Calculated properties

With WC, we obtain for the (11-20) ordered Ge0.75Sn0.25 surface (No. 156) (H-passivated thin film, t = 4.2 Å) an E_vac − E_CBM of 2.6 eV.
With DFT-PBE, we obtain for N on the O site (N_O) in SiO2 (No. 141) (dopant: N, 5%) a length of lattice vector a of 3.549 Å, a length of lattice vector c of 8.581 Å, an average nearest-neighbor distance at the 3-coordinate dopant site of 1.825 Å and a volume change per atom of 0.601 %.
With r²SCAN+rVV10, we obtain for the (11-20) GaInNAs surface (No. 156) (slab thickness = 7.5 Å) an ionisation energy of 5.3 eV.
With DFT (LDA), we obtain for the (111) surface of C (Fd-3m) (8.2 Å film, hydrogen-capped) an E_vac − E_CBM of 1.1 eV.